With HSEsol, we obtain for the (11-20) facet of trigonal Cd<sub>3</sub>Se<sub>2</sub>Te (space group P3m1, No. 156) (t<sub>film</sub> = 4.4 Å) a computed electronic band gap of 2.73 eV.
Calculations on monoclinic As<sub>4</sub>S<sub>3</sub>Se<sub>3</sub> (space group Cm, No. 8) with HSE06@PBE yield a computed electronic band gap of 1.19 eV. When As4S3Se3 (amorphous) is measured, the optical gap is 2.0 eV.